compound & case & method & remark & shortest bond length O-Ge (to the surface) [Å] & longest bond length O-Ge (to the surface) [Å] & height above the adsorbate-free surface's top heavy atom [Å] \\
\hline
clean (100) surface of germanium with p(2×2) ordering of buckled dimers & O atom (bonded to 2 Ge of the surface) of adsorbed atomic O, coverage 0.78 per nm² & r²SCAN+rVV10 & a bond of the surface opens & 1.74 & 1.85 & 0.2 \\